Fe6GaSi (P4/mmm) by PBEsol+DMFT => maximum long-time d-shell magnetic moment in the paramagnetic phase 2.370 Bohr magnetons, maximum equal-time d-shell moment 2.635 Bohr magnetons
Co2Ag3Cu (P3m1), (11-20)-oriented surface, 4.0 Å film by PBEsol+DMFT => maximum long-time d-shell magnetic moment in the paramagnetic phase 1.813 Bohr magnetons, maximum equal-time d-shell moment 1.934 Bohr magnetons
YFeB (P4/nmm), neutral Y on the Fe site, 24-atom cell by PBEsol+DMFT => maximum long-time d-shell magnetic moment in the paramagnetic phase 0.855 Bohr magnetons, maximum equal-time d-shell moment 1.921 Bohr magnetons
CoPt8 (I4/mmm), (100)-oriented surface, 12.4 Å film by PBEsol+DMFT => maximum long-time d-shell magnetic moment in the paramagnetic phase 1.766 Bohr magnetons, maximum equal-time d-shell moment 1.981 Bohr magnetons
NaCl-type CdSe, substitutional Mn impurity at the Cd site, 1 in 16 by PBEsol+DMFT => maximum long-time d-shell magnetic moment in the paramagnetic phase 4.460 Bohr magnetons, maximum equal-time d-shell moment 4.505 Bohr magnetons
W2Mo2Ni (P1) by PBEsol+DMFT => maximum long-time d-shell magnetic moment in the paramagnetic phase 0.128 Bohr magnetons, maximum equal-time d-shell moment 1.738 Bohr magnetons, quasiparticle mass enhancement factor m*/m_b 1.169
CuMnBiSe3 (P2_1/m) by PBEsol+DMFT (remark: not the ground state) => maximum long-time d-shell magnetic moment in the paramagnetic phase 4.758 Bohr magnetons, maximum equal-time d-shell moment 4.785 Bohr magnetons
TaCrAlC (P63mc), (10-10) surface, 5.1 Å film by PBEsol+DMFT => maximum long-time d-shell magnetic moment in the paramagnetic phase 2.608 Bohr magnetons, maximum equal-time d-shell moment 3.095 Bohr magnetons
V3Te2 (I4/mmm), substitutional P impurity at the Te site, 1 in 10 by PBEsol+DMFT => maximum long-time d-shell magnetic moment in the paramagnetic phase 0.264 Bohr magnetons, maximum equal-time d-shell moment 1.940 Bohr magnetons
TiMn2Ga3 (Cmmm), (100)-oriented surface, 7.6 Å film by PBEsol+DMFT => maximum long-time d-shell magnetic moment in the paramagnetic phase 3.162 Bohr magnetons, maximum equal-time d-shell moment 3.397 Bohr magnetons
Fe7Co (Fm-3m) by PBEsol+DMFT (remark: doubtful: the result may owe much to the strain of another method's geometry) => maximum long-time d-shell magnetic moment in the paramagnetic phase 0.717 Bohr magnetons, maximum equal-time d-shell moment 1.953 Bohr magnetons, quasiparticle mass enhancement factor m*/m_b 1.972
MoNi14Ga (P4/mmm), neutral Ni vacancy defect (site 1 of 5), 32-atom cell by PBEsol+DMFT => maximum long-time d-shell magnetic moment in the paramagnetic phase 0.417 Bohr magnetons, maximum equal-time d-shell moment 1.787 Bohr magnetons